Computed values

MnFeGe (P31m), Si substituting for Ge (next to 6 Fe and 3 Mn), 1 in 9; r²SCAN; unit-cell edge length a: 6.526 Å; c-axis lattice parameter: 3.174 Å; average bond length at the dopant site (9 nearest neighbors): 2.372 Å; per-atom volume change ΔV/V0: -0.745 %
HgGa2S2Se2 (C2); HSE; theoretical maximum gap around the Fermi energy: 2.179 eV; theoretical gap between the highest occupied and lowest unoccupied levels: 2.179 eV
CoAu5In4(010) surface (Cm), film thickness 4.4 Å; GGA-PBEsol; surface energy per unit area: 0.92 J/m²
MgPt5Ag2 (I4/mmm); r2SCAN+SOC; electronic density of states near the Fermi level (within about 0.2 eV): 0.725 states/eV per atom